DFT results

Mg<sub>2</sub>HgSe<sub>3</sub> (space group Cc), Ag<sub>Hg</sub> center, 1 out of 6 by MACE-MPA-0 (machine-learned potential) => substitution energy 0.3 eV
TiPdNiSn (space group F-43m) by DFT-PBEsol => formation energy -0.5 eV/atom